First-principles data

## HfNbIn2 (P4/mmm)
r²SCAN results
perceptual lightness L*: 74
CIELAB a* (+ red, − green): 3
b* value: 4
metric chroma C*ab: 5

## orthorhombic Sc4NSe3 (Cmmm, orthorhombic)
r²SCAN results
perceptual lightness L*: 60
CIELAB a* (+ red, − green): 1
b* value: 6
metric chroma C*ab: 6

## tetragonal NiNdSb2 (P4/nmm, tetragonal)
r²SCAN results
perceptual lightness L*: 73
CIELAB a* (+ red, − green): 2
b* value: -6
metric chroma C*ab: 6

## L12 Fe3Ge
r²SCAN results
perceptual lightness L*: 82
CIELAB a* (+ red, − green): -1
b* value: 8
metric chroma C*ab: 8

## tetragonal HgRu2Y3 (P4/mmm, tetragonal)
r²SCAN results
perceptual lightness L*: 76
CIELAB a* (+ red, − green): -1
b* value: 10
metric chroma C*ab: 10

## monoclinic V6P2N (C2/m, monoclinic)
r²SCAN results
perceptual lightness L*: 80
CIELAB a* (+ red, − green): 1
b* value: 2
metric chroma C*ab: 2

## Ni3CuZn2 (P4/mmm)
r²SCAN results
perceptual lightness L*: 81
CIELAB a* (+ red, − green): -1
b* value: 12
metric chroma C*ab: 12

## tetragonal AlPt2LaSi (P4/nmm, tetragonal)
r²SCAN results
perceptual lightness L*: 74
CIELAB a* (+ red, − green): 1
b* value: 9
metric chroma C*ab: 9

## rhombohedral Al7Au3Sc (R-3c, rhombohedral)
r²SCAN results
perceptual lightness L*: 80
CIELAB a* (+ red, − green): 0.00
b* value: -2
metric chroma C*ab: 2

## tetragonal BiZnPd2 (P4/mmm, tetragonal)
r²SCAN results
perceptual lightness L*: 83
CIELAB a* (+ red, − green): 3
b* value: 3
metric chroma C*ab: 4

## CaPd9Sn2 (P4/mmm)
r²SCAN results
perceptual lightness L*: 83
CIELAB a* (+ red, − green): 0.00
b* value: 2
metric chroma C*ab: 2

## tetragonal Ga4Mg8Ca (I4/mmm, tetragonal)
r²SCAN results
perceptual lightness L*: 89
CIELAB a* (+ red, − green): 1
b* value: -1
metric chroma C*ab: 1